Simulation summary

crystal  symmetry  system  method  remark  result
Cs2S2SeSn  C2/m  119Sn Mössbauer parameters  r²SCAN+rVV10  -  δ_IS (Sn, rel. to CaSnO3 or SnO2) 1.37 mm/s; electric quadrupole splitting at the tin nucleus 1.31 mm/s; V_zz(Sn) -14.2 ×10²¹ V/m²; Sn quadrupolar asymmetry parameter η_Q 0.87
CoNd2O6Pt  P21/c  -  r²SCAN+U  -  average Bader volume per Nd atom 15.7 Å3; average Bader volume per Co atom 8.7 Å3; average Bader volume per Pt atom 12.2 Å3; average Bader volume per O atom 11.8 Å3
Mo2Nb6Ta  C2/m  -  r2SCAN meta-GGA  -  electron occupation of the 5d subshell per tantalum atom 3.8; mean energy of the filled tantalum 5d states measured from the Fermi level -1.95 eV; electron occupation of the 4d subshell per niobium atom 4.2; mean energy of the filled niobium 4d states measured from the Fermi level -1.81 eV; electron occupation of the 4d subshell per molybdenum atom 5.3; mean energy of the filled molybdenum 4d states measured from the Fermi level -1.92 eV
Li4O6PbTi  C2  -  r2SCAN meta-GGA  -  m*_DOS (electrons) 1.7 mₑ; conduction-band effective DOS at 300 K 5.5e+19 cm^-3; gap to the next-higher conduction band 1.21 eV; hole effective mass m_p* 2.1 mₑ; density of states effective mass of holes 4.1 mₑ; effective density of states at the valence band edge at 300 K 2.1e+20 cm^-3
O4Rb5Sc  Pmmn  -  r2SCAN meta-GGA  -  average Bader charge of Rb 0.79 e; average Bader charge of Sc 1.94 e; average Bader charge of O -1.48 e
InPd15Sc4  P4/mmm  -  r2SCAN meta-GGA  -  electron occupation of the 5p subshell per indium atom 1.9; mean energy of the filled indium 5p states measured from the Fermi level -3.69 eV
CaAg3Sb2  Immm  -  r2SCAN meta-GGA  -  d_NN(Ag–Ag) 2.71 Å; shortest Ag–Sb distance 2.76 Å; shortest Ca–Ag distance 3.14 Å
Eu2MoO6Pu  C2/m  -  r²SCAN+U  -  shortest Mo–O distance 2.10 Å; shortest Pu–O distance 2.21 Å; shortest Eu–O distance 2.41 Å
MnNi2Ge3  Cmmm  -  r2SCAN meta-GGA  -  shortest Ni–Ge distance 2.43 Å; shortest Mn–Ge distance 2.49 Å
P2S6Zr  Fdd2  -  r²SCAN+rVV10  -  enthalpy of formation -0.78 eV atom⁻¹
BaSrAu3  Cmcm  -  r2SCAN meta-GGA  metallic, and in good metals electrons carry most of the heat  K/μ 2.56; longitudinal wave speed c_L 2.77 km s⁻¹; shear sound velocity 1.40 km s⁻¹; Debye sound velocity v_D 1.57 km s⁻¹; T_Debye 152 K; minimum lattice thermal conductivity 0.33 W/m-K
C10H16O5  P1  -  r²SCAN+rVV10  -  energy above the convex hull 186 meV per atom; cohesive energy E_c 4.54 eV atom⁻¹; D_calc 1.44 g/cm3
B4BaPt4  I4/m  -  r2SCAN meta-GGA  -  average Bader volume per Ba atom 22.4 Å3; average Bader volume per Pt atom 19.0 Å3; average Bader volume per B atom 7.3 Å3
C12H13N3  P-1  -  r²SCAN+rVV10  -  V/N 8.9 Å3/atom
AmSSe  P21/c  -  r2SCAN meta-GGA  -  electron occupation of the 6d subshell per americium atom 1.9; electron occupation of the 5f subshell per americium atom 6.5; mean energy of the filled americium 5f states measured from the Fermi level -0.67 eV; electron occupation of the 4p subshell per selenium atom 4.1; mean energy of the filled selenium 4p states measured from the Fermi level -3.40 eV; electron occupation of the 3p subshell per sulfur atom 4.5
Cu10MgO26P6  P-1  -  r²SCAN+U  -  shortest P–O distance 1.50 Å; shortest Cu–O distance 1.85 Å; shortest Mg–O distance 2.00 Å
SrCaPdGa  Amm2  -  r2SCAN meta-GGA  -  elastic constant C44 21.3 GPa; elastic constant C55 17.5 GPa; elastic constant C66 17.9 GPa
Ag3AlLa  I4mm  -  r2SCAN meta-GGA  -  ħω_p 4.87 eV; v_F,rms 5.41 ×10⁵ m/s; ρ_0λ product 12.1 ×10⁻¹⁶ Ω m²; minimum plasma frequency 4.87 eV; max. plasma freq. 4.88 eV; product of bulk resistivity and mean free path (ρ_0λ) along the optimal axis 11.2 ×10⁻¹⁶ Ω m²
Ag2HfPd9  P4/mmm  -  r2SCAN meta-GGA  -  V_zz(Hf) -2.69 ×10²¹ V/m²; Hf quadrupolar asymmetry parameter η_Q 0.00; Hf quadrupolar coupling magnitude 220 MHz; position of the highest-frequency peak in the hafnium NQR spectrum 47.0 MHz; V_zz(Ag) 0.62 ×10²¹ V/m²; Ag quadrupolar asymmetry parameter η_Q 0.00
Al3Cu2NiYZr2  Amm2  -  r2SCAN meta-GGA  -  worst-axis resistivity scaling figure of merit ρ_0 × λ 21.7 ×10⁻¹⁶ Ω m²
Hf2PtAs  P21/m  -  r2SCAN meta-GGA  -  V/N 18.8 Å3/atom
C2CoTm  Amm2  -  r2SCAN meta-GGA  -  Im ε_inter at ħω = 0.5 eV 19; Im ε_inter at ħω = 0.75 eV 19; Im ε_inter at ħω = 1 eV 11; Im ε_inter at ħω = 1.25 eV 13; Im ε_inter at ħω = 1.5 eV 12; Im ε_inter at ħω = 2 eV 14
Zr3O3N2  Cmcm  -  r2SCAN meta-GGA  -  elastic constant C44 75.2 GPa; elastic constant C55 108 GPa; elastic constant C66 33.0 GPa
CoFe15  Pm-3m  -  r2SCAN meta-GGA  -  real part of the dielectric constant at a wavelength of 633 nm -0.55; Im(ε) at 633 nm 18
AgF8Na2Pb  Cmmm  -  r²SCAN shifted to the HSE06 gap  -  direct absorption edge (α = 1 μm⁻¹) 3.05 eV; computed absorption threshold measured from the band-gap energy 0.03 eV; direct absorption edge (α = 10 μm⁻¹) 3.05 eV; 589 nm absorption coefficient due to k-conserving transitions 0.00 per μm; ideal solar cell efficiency for a 0.5 μm thick absorber with direct absorption only 1.2 %
Au3Y  Pm-3n  -  r2SCAN meta-GGA  -  CIE 1976 lightness 78; CIELAB red-green coordinate a* 3; color parameter b* 0.00; metric chroma C*_ab 3
Ca3HoSb3  Cc  -  HSE06 hybrid DFT  4f levels left out  computed direct band gap 1.27 eV; computed band gap including spin-orbit coupling 0.79 eV; computed lowest direct bandgap including spin-orbit interaction 1.07 eV
Ca3Au2Sb2  C2/m  -  r²SCAN+rVV10  -  d_NN(Au–Au) 2.75 Å; shortest Au–Sb distance 2.80 Å; shortest Ca–Au distance 3.06 Å
CeF5Li  I41/a  -  r2SCAN meta-GGA  -  V_zz(Li) 0.085 ×10²¹ V/m²; Li quadrupolar asymmetry parameter η_Q 1; Li quadrupolar coupling magnitude 0.083 MHz; position of the highest-frequency peak in the lithium NQR spectrum 0.048 MHz; V_zz(Ce) -12.7 ×10²¹ V/m²; Ce quadrupolar asymmetry parameter η_Q 0.95
scheelite-type H4NO4Tc  -  -  r²SCAN+rVV10  -  in-plane (ab) electron effective mass 2.4 mₑ; effective mass of electrons along the crystallographic c axis 11 mₑ
BaMo2O14P4  C2/c  -  r²SCAN+U  -  elastic constant C11 193 GPa; elastic constant C12 18.3 GPa; elastic constant C13 39.1 GPa; elastic constant C22 112 GPa; elastic constant C23 32.0 GPa; elastic constant C33 103 GPa
MgZrAgSn  Pmmm  -  r2SCAN meta-GGA  -  shortest Mg–Ag distance 2.97 Å; shortest Zr–Sn distance 2.97 Å